Simulation summary

[r2SCAN+U+V] Cu3Cr2F17 (C2/m, #12), element: Cr: average U value from linear response theory with r²SCAN = 5.77 eV, metal–ligand ⟨V⟩ (LR, r2SCAN) = 1.01 eV
[r2SCAN+U+V] MnFeF6 (C2/c, #15), element: Mn: average U value from linear response theory with r²SCAN = 6.01 eV, metal–ligand ⟨V⟩ (LR, r2SCAN) = 1.34 eV
[r2SCAN+U+V] Tc2OBr2Cl4 (C2/m, #12), element: Tc: average U value from linear response theory with r²SCAN = 4.05 eV, metal–ligand ⟨V⟩ (LR, r2SCAN) = 0.53 eV